Calculated properties

1. Cu1 N2 O6 (I4_1/a), (101) facet: r2SCAN+U+rVV10 (remark: may be polar) surface formation energy 0.20 J/m2
2. Ba2 Cu1 O3 (Immm), (110) facet: r2SCAN+rVV10 surface formation energy 0.73 J/m2
3. Li2 Mg1 Se4 Sn1 (I-42m), (112) facet: r2SCAN+rVV10 surface formation energy 0.67 J/m2
4. Ge1 Sc2 Te1 (R-3m), (10-17) facet: DFT (r2SCAN) surface formation energy 0.79 J/m2
5. As32 Mg15 Ni1 Si16 (P2), (10-2) facet: DFT (r2SCAN) (remark: may be polar) surface formation energy 0.90 J/m2
6. Al1 O6 Sc3 (R-3), (21-31) facet: DFT (r2SCAN) surface formation energy 1.50 J/m2
7. columbite MgNb2O6, (310) facet: DFT (r2SCAN) surface formation energy 1.20 J/m2
8. Cu3 P1 Te4 (I-42m), (312) facet: r2SCAN+rVV10 surface formation energy 0.51 J/m2
9. Ag2 Se3 Si1 (Imm2), (010) facet: DFT (r2SCAN) surface formation energy 0.17 J/m2
10. La2OS (R-3m), (10-17) surface: DFT (r2SCAN) surface formation energy 0.86 J/m2
11. PdAlF5 (C2/c), (001) surface: DFT (r2SCAN) surface formation energy 0.69 J/m2
12. In1 La4 Rb1 Te4 (P2/m), (10-2) facet: DFT-PBEsol surface formation energy 0.45 J/m2
13. Mg1 O3 Zn2 (P2_1/c), (100) facet: DFT (r2SCAN) surface formation energy 0.88 J/m2
14. Be4 Te5 Zn1 (I-4), (120) facet: DFT (r2SCAN) surface formation energy 0.41 J/m2
15. Ti4GaN2 (Cmcm), (001) surface: DFT (r2SCAN) surface formation energy 2.21 J/m2
16. Ga7 Li3 N8 (Pmc2_1), (100) facet: DFT (r2SCAN) (remark: may be polar) surface formation energy 1.61 J/m2
17. Ba16 O23 Pt8 Se1 (Amm2), (021) facet: DFT (r2SCAN) (remark: may be polar) surface formation energy 0.76 J/m2
18. Ca2 Ge1 Sr2 Te2 (Fdd2), (311) facet: r2SCAN+rVV10 (remark: may be polar) surface formation energy 0.69 J/m2
19. Mo1 O6 W1 (P-1), (10-2) facet: r2SCAN+U+rVV10 surface formation energy 0.60 J/m2
20. C2 La1 Pa1 (R-3m), (10-14) facet: r2SCAN+rVV10 surface formation energy 1.00 J/m2
21. Ga1 In2 N3 (Cmc2_1), (010) facet: DFT (r2SCAN) surface formation energy 1.54 J/m2
22. TlGaI4 (P21/c), (101) surface: r2SCAN+rVV10 surface formation energy 0.17 J/m2
23. WFeAl2Si2 (F222), (011) surface, no spin: DFT (r2SCAN) surface formation energy 2.14 J/m2
24. As2 Ca10 S7 (C2/m), (105) facet: DFT (r2SCAN) surface formation energy 0.66 J/m2
25. Ni1 P6 Rh1 (C2/m), (011) facet: DFT (r2SCAN) surface formation energy 1.10 J/m2
26. Cd2 La1 Pt1 (Cmcm), (113) facet: r2SCAN+rVV10 surface formation energy 1.25 J/m2
27. Lu2 N8 Re1 Sc4 (C2/m), (110) facet: DFT (r2SCAN) surface formation energy 1.07 J/m2
28. Cs6 Cu3 Mn1 S8 Se4 Ta2 (Fddd), (012) facet: DFT (r2SCAN) surface formation energy 0.20 J/m2
29. Al1 Mo1 Si1 (P3_212), (10-11) facet: DFT (r2SCAN) surface formation energy 2.24 J/m2
30. P1 Rh1 Si1 (Pmn2_1), (100) facet: DFT (r2SCAN) surface formation energy 1.51 J/m2
31. Bi2 Cu1 Ni1 (P-3m1), (11-20) facet, treated as non-magnetic: DFT (r2SCAN) surface formation energy 0.76 J/m2
32. Cu1 N5 Si3 Zn1 (P2_1), (100) facet: DFT (r2SCAN) surface formation energy 1.73 J/m2